- zinc blende cadmium telluride, Pt in an interstitial position, with the pure elements as reservoirs: rev-vdW-DF2 with HSE06 band edges (remark: a lower state may be missing; not checked against measurements) formation energy with Fermi level in mid gap 1.53 eV, most stable charge with Fermi level in mid gap 0.00 e
- tetragonal ordered In0.5Al0.5P (space group P-4m2), Ru in an interstitial position, with the pure elements as reservoirs: DFT-HSE06 (remark: a lower state may be missing; a hybrid suits this metal reservoir poorly; not checked against measurements) formation energy with Fermi level in mid gap 2.30 eV, most stable charge with Fermi level in mid gap 0.00 e, formation energy with Fermi level at valence band top (charge +2) 0.71 eV, formation energy with Fermi level at valence band top (charge +1) 1.24 eV, formation energy with Fermi level at valence band top (charge 0) 2.30 eV, formation energy with Fermi level at valence band top (charge -1) 4.21 eV
- rock salt lead selenide, F in an interstitial position, with the pure elements as reservoirs: r²SCAN+rVV10 with HSE06 band edges (remark: a lower state may be missing; not checked against measurements) formation energy with Fermi level in mid gap -2.66 eV, most stable charge with Fermi level in mid gap -1 e
- tetragonal ordered Mg0.5Zn0.5Se (space group P-4m2), S incorporated on the Se sublattice, an ordered alloy, with the pure elements as reservoirs: rev-vdW-DF2 with HSE06 band edges (remark: not checked against measurements) formation energy with Fermi level in mid gap -0.39 eV, most stable charge with Fermi level in mid gap 0.00 e
- cubic ordered Ga0.875Al0.125As (space group F-43m), C incorporated on the Ga sublattice, an ordered alloy, on the 4a site with 4 As neighbours at a mean 2.46 Å, with the pure elements as reservoirs: DFT-HSE06 (remark: not checked against measurements) formation energy with Fermi level in mid gap 4.91 eV, most stable charge with Fermi level in mid gap 1 e, formation energy with Fermi level at valence band top (charge +1) 4.17 eV, formation energy with Fermi level at valence band top (charge 0) 5.33 eV, formation energy with Fermi level at valence band top (charge -1) 6.67 eV
- hexagonal lanthanum oxide (space group P-3m1), Ba incorporated on the La sublattice, with the pure elements as reservoirs: DFT-HSE06 (remark: a hybrid suits this metal reservoir poorly; not checked against measurements) formation energy with Fermi level in mid gap 2.68 eV, most stable charge with Fermi level in mid gap -1 e, formation energy with Fermi level at valence band top (charge +2) 2.75 eV, formation energy with Fermi level at valence band top (charge +1) 3.11 eV, formation energy with Fermi level at valence band top (charge -1) 5.30 eV
- rhombohedral bismuth selenide (space group R-3m), vanadium incorporated on the Bi sublattice, with the pure elements as reservoirs: DFT-HSE06 (remark: a hybrid suits this metal reservoir poorly; not checked against measurements) formation energy with Fermi level in mid gap -1.62 eV, most stable charge with Fermi level in mid gap 0.00 e, formation energy with Fermi level at valence band top (charge 0) -1.62 eV, formation energy with Fermi level at valence band top (charge -1) -1.07 eV
- cubic strontium titanate, Bi incorporated on the Ti sublattice, with the pure elements as reservoirs: r²SCAN with HSE06 band edges (remark: not checked against measurements) formation energy with Fermi level in mid gap 8.14 eV, most stable charge with Fermi level in mid gap 1 e
- tetragonal ordered AlSb0.5As0.5 (space group P-4m2), Sc incorporated on the Al sublattice, an ordered alloy, with the pure elements as reservoirs: r²SCAN+rVV10 with HSE06 band edges (remark: not checked against measurements) formation energy with Fermi level in mid gap -0.51 eV, most stable charge with Fermi level in mid gap 0.00 e
- monoclinic yttrium aluminum nitride (YAl3N4) (space group Cm), Sr incorporated on the Y sublattice, an ordered alloy, with the pure elements as reservoirs: rev-vdW-DF2 with HSE06 band edges (remark: not checked against measurements) formation energy with Fermi level in mid gap 3.60 eV, most stable charge with Fermi level in mid gap -1 e
- cubic ordered Mg0.25Zn0.75Se (space group P-43m), Li incorporated on the Mg sublattice, an ordered alloy, with the pure elements as reservoirs: r²SCAN with HSE06 band edges (remark: not checked against measurements) formation energy with Fermi level in mid gap 0.83 eV, most stable charge with Fermi level in mid gap -1 e
- rhombohedral Bi2Te3 (space group R-3m), interstitial B, with the pure elements as reservoirs: DFT-HSE06 (remark: a lower state may be missing; not checked against measurements) formation energy with Fermi level in mid gap 2.13 eV, formation energy with Fermi level at valence band top (charge +3) 0.84 eV